We ran DFT-HSE06 on Ga on Al's site next to a vacancy of Al in wurtzite AlN (space group P63mc) (charge -1, spin 1, about C1 symmetry, nucleus: Al with 4 N at 1.86 to 1.89 Å, 1.89 Å from the atom with the most spin) (remark: the isotropic part lacks core polarization) and found that its isotropic hyperfine parameter a for ²⁷Al is -12.7 MHz and its axial part b of the aluminum-27 hyperfine interaction (A∥ = A_iso + 2b) is 0.67 MHz.